Simulation summary

When LaPrS3 (Pnma) is calculated with HSE06 (remark: 4f levels left out), the computed energy band gap is 1.63 eV.
When YCo3Ni2 (Cmmm) is calculated with r2SCAN, the computed energy band gap is 0.00 eV.
We ran HSE06 on YGa3N4 (Cm) and found that its computed energy band gap is 2.49 eV.
We ran HSE06 on Li2ZnSiTe4 (I-4) and found that its computed energy band gap is 2.35 eV.
When Li2Cu5Zn5 (C2/m) is calculated with r2SCAN, the computed energy band gap is 0.00 eV.
We ran r2SCAN on Ca2CuIn3 (P3m1) and found that its computed energy band gap is 0.00 eV.
We ran DD-RSH-CAM with spin-orbit coupling on VSb3O7 (P-1) and found that its computed energy band gap is 4.48 eV.
When NiHfBr6 (R3) is calculated with r2SCAN+U, the computed energy band gap is 2.80 eV.
We ran HSE06 on Hf2ZrGeO8 (I-42m) and found that its computed energy band gap is 6.01 eV.
When K3MnO3 (P21/c) is calculated with HSE06, the computed energy band gap is 3.13 eV.
We ran r2SCANh on rhombohedral PbNb2O6 (R3m) and found that its computed energy band gap is 3.93 eV.
Experimentally, In0.25Ga0.75Sb (alloy, F-43m) has a band gap of 0.5 eV (polycrystal, 300 K, electrical and optical). When ordered In0.25Ga0.75Sb (P-43m) is calculated with r2SCAN+rVV10, the computed energy band gap is 0.19 eV.
When Ag2SnTe2Se (Cmc21) is calculated with HSE06+D3, the computed energy band gap is 0.66 eV.
When CeAuIn (P-62m) is calculated with r2SCAN, the computed energy band gap is 0.00 eV.
When Ta6W5Ru (Immm) is calculated with r2SCAN, the computed energy band gap is 0.00 eV.
We ran r2SCAN+rVV10 on AgMgInS3 (Cm) and found that its computed energy band gap is 1.09 eV.
We ran HSE06 on kermesite (Sb2OS2) and found that its computed energy band gap is 1.96 eV.
We ran HSE06 on Y2HfO5 (Pnma) and found that its computed energy band gap is 4.71 eV.
In the lab, AgAlTe2 (I-42d) shows a band gap of 2.27 eV (chalcopyrite, direct). When chalcopyrite AgAlTe2 is calculated with B3LYP, the computed energy band gap is 2.21 eV.
Experimentally, ZrO2 (Fm-3m) has a band gap of 5.8 eV (cubic fluorite, indirect). We ran G0W0 with spin-orbit coupling on cubic ZrO2 (Fm-3m) and found that its computed energy band gap is 5.29 eV.
When In2IrO6 (P42/mnm) is calculated with HSE06, the computed energy band gap is 1.19 eV.
We ran HSE06 on Sr5Ag2O8 (I4/mmm) and found that its computed energy band gap is 2.32 eV.
When In5SnSb3Te (P1) is calculated with HSE06 (remark: without spin-orbit coupling), the computed energy band gap is 0.21 eV.
We ran DD-r2SCANH with spin-orbit coupling on Ra3WO6 (Fm-3m) and found that its computed energy band gap is 4.73 eV.